Simulation summary

| formula | space group | method | average volume per atom [A^3/atom] |
|---|---|---|---|
| tetragonal Li2CoIn | I-4m2 | r²SCAN | 15.6 |
| tetragonal MnFe5Si2 | P4/mmm | r²SCAN | 11.2 |